At the r2SCAN meta-GGA level, MgAl₂SiO₆ (P3̄m1) ((0001) biaxial strain, ε∥ = +3%, ε⊥ = 0) shows an average electron effective mass of 0.44 m0.
According to DFT (PBEsol), CoBi₂FeO₆ (C2/m) (remark: doubtful) has a magnetic moment of 0.42 μB per atom.
According to rigid-ion Morse (force field), Zr2TiO6 (I4/mmm) has a V/N of 10.7 Å^3/atom.
At the TPSS level, Hf₃Zr₃N₄O₆ (Cm) shows an average electron effective mass of 1.06 m0.
At the SevenNet-l3i5 (machine-learned potential) level, SnSe₂O₆ (Pa3̄) shows a V/N of 16.7 Å^3/atom.
According to GW (G0W0 from PBEsol), ScTaO₄ (Pc) has a calculated bandgap energy of 4.54 eV.
When unstrained HfO2 (phase not stated) is measured, the electronic permittivity is 4 (from refractive index squared) and the refractive index is 1.95 (infrared). According to DFT (PBEsol), ferroelectric orthorhombic HfO₂ ((010) biaxial strain, ε∥ = +2.4%, ε⊥ = 0) has a frequency of the lowest Γ-point optical mode (negative values denote imaginary frequencies) of 109.0 cm^-1, a mean clamped-ion dielectric constant of 5.046 and a long-wavelength index of refraction (isotropic average) of 2.246.
According to DFT (PBE), HgZnSSe (Pmm2) has a Hill shear modulus of 20.39 GPa, an isotropic Young's modulus in the Voigt–Reuss–Hill (VRH) scheme of 54.30 GPa, a ν (Hill average) of 0.331, a longitudinal sound velocity vl (polycrystalline) of 3.603 km s⁻¹, a transverse acoustic velocity vT in polycrystalline form of 1.809 km s⁻¹ and a θD from elastic constants of 206.2 K.